DFT results

[LAK on r2SCAN geometries] amorphous Ga-Zn-O with Ga:Zn = 1:1, H atom (neighbours Ga at 1.60 Å (which has 3 O), Zn at 1.73 Å (3 O); nearest O at 2.68 and 2.75 Å) at an O vacancy holding one H (charge +1; as H on metal; the missing O was bonded to 2 Ga and 1 Zn; nearest metals Ga at 1.6 Å, Ga at 2.0 Å, Zn at 2.5 Å, Zn at 3.1 Å and Zn at 3.3 Å) (remark: such values missed their lab check, which had only other elements; a learned potential made the glass): ²H C_Q = 0.082 MHz, quadrupolar asymmetry = 0.32
[rev-vdW-DF2] transition-state structure for F diffusing into NiSi(111) (Ni/Si termination), axes b < a < c, the most weakly bound atom of an adsorbed layer of 5.2 F atoms/nm² (4 per cell), with the others left on the surface, between its most stable site on the surface and that up to 2.15 Å deep (remark: a whole plane shifted sideways, so it may depend on the slab's size; the saddle leads to a state with another adatom moved): smaller of the two fluorine normal-mode frequencies transverse to the reaction path with the host immobilized = 215 cm^-1, F vibrational frequency (higher of two transverse modes, frozen lattice) = 535 cm^-1
[LAK on r2SCAN geometries] amorphous Ga-Zn oxide (Ga:Zn = 1:2), O atom (bonded to 1 Ga and 3 Zn; 3.99 Å from the defect) at an O vacancy holding one H (charge +1; as H on metal; the missing O was bonded to 1 Ga and 3 Zn; nearest metals Ga at 1.8 Å, Zn at 2.3 Å, Zn at 2.4 Å, Zn at 2.5 Å and Zn at 3.6 Å) (remark: such values missed their lab check; a learned potential made the glass; the sign means little, as η is near 1): ¹⁷O C_Q = -3.14 MHz
[detailed balance with unit sticking on rev-vdW-DF2] Al-terminated NiAl(100) with adsorbed Al(CH₃CH(CH₂)CH₃)2(CH₂CHCH₂) (remark: this method missed its lab check on binding energies): log10 of the rate constant for desorption in s⁻¹ at 200 °C = -13.4, log10 of the rate constant for desorption in s⁻¹ at 300 °C = -7.6, log10 of the rate constant for desorption in s⁻¹ at 400 °C = -3.6
[LAK on r2SCAN geometries] amorphous In-Zn-O with In:Zn = 1:5, O atom (bonded to 1 In and 3 Zn at 1.93 to 2.11 Å), pristine structure from quench run 6 (remark: such values missed their lab check; a learned potential made the glass): ¹⁷O C_Q = 2.21 MHz
[r2SCAN+rVV10] p(2×2) asymmetric-dimer reconstruction of clean Ge(100), Pt atom (in C8H13Pt; bonded to 7 C, and to Ge of the surface) of reacted Pt(MeCp)Me3 (split into C8H13Pt (on Ge) and CH3 (on Ge)), adsorbed at an areal density of 0.78/nm² (remark: other products may be lower): shortest Pt–C bond = 2.07 angstrom, maximum Pt–C bond length = 2.40 angstrom, adsorbate–surface Pt–Ge bond length = 2.39 angstrom, perpendicular height above the outermost heavy atom of the adsorbate-free substrate = 1.9 angstrom
[r2SCAN+rVV10] WF6 adsorbed on bare β-Si3N4(10-10), coverage 0.76 per nm², intact (remark: not checked against measurements; the gap nearly closes, so it's sensitive to the cell and method; at best metastable, as a reacted form is lower in r2SCAN+rVV10; a bond of the surface opens): E_ads (negative for stable adsorption) = -3.10 eV
[rev-vdW-DF2] Ru on N's site in free-standing monolayer h-BN (remark: such values missed their lab check): (+1/0) thermodynamic transition level above the valence band edge = -0.06 eV, absolute (+1/0) transition level (vacuum level = 0) = -6.03 eV, (0/-1) thermodynamic transition level above the valence band edge = 2.74 eV, absolute (0/-1) transition level (vacuum level = 0) = -3.23 eV
[r2SCAN+rVV10] amorphous TiSi2O6, one NH3 molecule, at one cell's lowest site, centred 2.26 Å from the nearest atom of the undisturbed glass, closest contact H to O 1.79 Å, at rest (remark: a learned potential made the glass; bonds of the glass change): 7th highest harmonic frequency of the guest (host atoms fixed) = 740 cm^-1, 8th highest harmonic frequency of the guest (host atoms fixed) = 650 cm^-1, 9th highest harmonic frequency of the guest (host atoms fixed) = 420 cm^-1, 10th highest harmonic frequency of the guest (host atoms fixed) = 290 cm^-1, 11th highest harmonic frequency of the guest (host atoms fixed) = 240 cm^-1, 12th highest harmonic frequency of the guest (host atoms fixed) = 140 cm^-1
[LAK on r2SCAN geometries] amorphous In-Zn-O with In:Zn = 5:1, O atom (bonded to 3 In; 3.46 Å from the defect) at an O vacancy (charge +2; the missing O was bonded to 3 In; nearest metals In at 2.3 Å, In at 2.5 Å, In at 3.2 Å, In at 3.6 Å and In at 3.7 Å) (remark: such values missed their lab check; a learned potential made the glass; includes a lasting rearrangement of the glass): ¹⁷O C_Q = -3.70 MHz
[PBEsol on r2SCAN geometries] intermetallic RuTi in Pm3̄m, vacancy-mediated Zr diffusion, initial configuration Zr on Ru site plus V(Ru), ground-state pair has Zr shifted to the Ti site (remark: not checked against measurements; a structure wasn't relaxed in its final electronic state; an upper bound; activation energies built on it missed their lab check): migration barrier in all three dimensions = 4.43 eV
[rev-vdW-DF2] Al(CH3)3 adsorbed on Al/Ir-terminated IrAl(110) precovered with 7.8 CH3 per nm², 1.02 nm² cell (remark: this method missed its lab check on clean surfaces; an adsorbed state may be short-lived; a bond is so stretched that an adsorbate may be little more than its pieces; it binds differently on the clean surface): change in E_ads with respect to the pristine surface (positive = less strongly bound) = 1.32 eV
[harmonic transition-state theory on rev-vdW-DF2] conversion of adsorbed Hf(NH₂)Cl₂ to adsorbed Hf(HCl)(NH)Cl on the Hf/N-terminated HfN(100) surface (remark: this method missed its lab check on barriers; the path's real top is probably higher; only an estimate, as no saddle converged): log10(kf/s⁻¹) at 200 °C = -7.6, log10(kf/s⁻¹) at 300 °C = -3.6, log10(kf/s⁻¹) at 400 °C = -0.9, log10 kr (s⁻¹) for the reverse reaction at 300 °C = 12.7
[r2SCAN on r2SCAN+rVV10 geometries] non-crystalline InGaZnO₄ carrying 6.9 OH per nm² of surface, Al atom (in C2H6AlO; bonded to O and C, and to 2 O of the surface) of the adsorbed product of the step O-AlEt2* + H2O → O-AlEt(OH)* + C2H6 (earlier: AlEt3 monomer binds at O-H and loses Et as C2H6), adsorbed at an areal density of 0.86/nm² (remark: one small patch, and a learned potential made the glass; the surface is metastable, as it has a lower form; the product may have lower forms): ground-state QTAIM charge of Al = 2.41 e, Bader atomic charge q(Al) in the core-hole final state, hole charge counted = 2.73 e, increase in the adsorbate's Bader electron population with the core hole (an overestimate of the charge transfer) = 0.27
[r²SCAN] alpha-Al2O3 in R-3c, C on Al's site next to C on Al's site, charge -2, Ci symmetry, local vibrational mode: the 4th highest of 5, shared by the defect's C and C (remark: its lab check passed, but had no case like this): harmonic frequency ω = 1034 cm^-1, harmonic vibrational frequency with carbon-13 substituted for both of the defect's carbon-12 atoms = 1011 cm^-1
[ωB97M-V/SMD//B3LYP-D4] first transition state in the aqueous cleavage of the Si-O bond of Si(OH)F2-OSi(OH)3 (a cluster model of SiO2) by HF with H3PO4, 3 further explicit waters, etchant at 1 mol/L, its parts already together, associative path; at this point: Si-F forms and H transfer: Si-O Wiberg bond order (bond to the leaving group) = 0.73, IAO charge on the central Si atom = 2.03 e, IAO charge on the leaving O = -1.02 e, Wiberg bond order of the Si–F bond being formed = 0.21